## ordered AlP₀.₈Sb₀.₂ (R3m, #160), +0.5% (0001) biaxial strain
DFT (r2SCAN) results
lowest optical phonon at the zone centre (negative if imaginary): 53.73 cm⁻¹
mean lattice thermal conductivity at 300 K: 36.07 W/(m K)
lattice thermal conductivity across the c axis at 300 K: 47.95 W/(m K)
mean lattice thermal conductivity at 300 K with a single isotope of each element: 36.38 W/(m K)

## CaLaNi₂As₂ (P3̄m1, #164)
DFT (r2SCAN) results
resistivity from phonons at 300 K (in the basal plane): 13.18 μΩ cm
electron-phonon coupling constant λ: 0.207
electrons' mean free path at 300 K: 14.14 nm

## Pd₇In (I4/mmm, #139), under uniaxial strain of +2% in the [100] direction
vdW-DF-C09 results
density of states within about 0.2 eV of the Fermi level: 1.273 states/eV per atom

## zinc blende AlAs, applied [001]–[110] shear of +3%
hybrid DFT (HSE06) results
theoretical band gap: 1.97 eV
expt.: unstrained AlAs (F-43m): band gap = 2.17 eV (300 K, indirect)

## ordered LaOBr₀.₅I₀.₅ (P4mm, #99)
rev-vdW-DF2 results
lowest optical phonon at the zone centre (negative if imaginary): 74.64 cm⁻¹
mean lattice thermal conductivity at 300 K: 4.764 W/(m K)
lattice thermal conductivity across the c axis at 300 K: 6.438 W/(m K)
lattice thermal conductivity along the c axis at 300 K: 1.417 W/(m K)
mean lattice thermal conductivity at 300 K with a single isotope of each element: 4.784 W/(m K)

## SnSi₄Ge₂C (Pm, #6), +1% (001) biaxial strain
PET-OMAD-S (machine-learned potential) results
lowest optical phonon at the zone centre (negative if imaginary): 65.31 cm⁻¹

## Ga₂AlP₂As (Cm, #8)
RPA@r2SCAN results
energy of formation: -0.58 eV/atom

## Rb₂FCl (R3̄m, #166), same cell size and shape as Cs₂FCl
hybrid DFT (HSE06) results
theoretical band gap: 5.71 eV